## aqueous species Ru(C2H3O2)(H2O)5⁺, octahedral, singlet, ligand bound by 1 carboxyl O; ligand, in any protonation state: acetate
B3LYP-D4/C-PCM with no outer waters results
length of the bond between Ru and the carboxyl O of the ligand: 2.086 angstrom
r_min(Ru–O_water): 2.143 angstrom
longest Ru–O(H2O) bond: 2.167 angstrom

## [Ru(C3H2O4)(H2O)4](aq), octahedral, singlet, ligand bound by 2 carboxyl O; ligand, in any protonation state: malonate
B3LYP-D4/C-PCM with no outer waters results
length of the bond between Ru and the carboxyl O of the ligand: 2.070 angstrom
r_min(Ru–O_water): 2.143 angstrom
longest Ru–O(H2O) bond: 2.175 angstrom